When S absorbed interstitially beneath the Si/Ti mixed-terminated (131) surface of C54-type TiSi2 (cell axes ordered a < b < c, 1.4 S/nm², most stable subsurface site (2.15–4.3 Å)) is calculated with rev-vdW-DF2 (remark: this method missed its lab check on pure metals; a host atom moved far off its site; metastable, as a structure with a displaced host atom lies over 1 eV lower), the reaction energy for H2S(g) → S(absorbed) + H2(g) (negative if exothermic) is 2.42 eV and the energy difference ΔE with respect to S at the surface adsorption site is 4.78 eV. We ran r2SCAN+rVV10 on rescaled rev-vdW-DF2 geometries on subsurface interstitial C under the Sc-terminated ScSi(010) surface (axes c < a < b, 1.7 C atoms/nm², most stable site 2.15 to 4.3 Å deep) (remark: the same calculation in rev-vdW-DF2 missed its lab check on pure metals; run without spin, though it may be magnetic) and found that its absorption energy (C referenced to gas-phase CH4 − 2 H2, negative = exothermic) is 2.14 eV and its energy difference ΔE with respect to C at the surface adsorption site is -0.53 eV.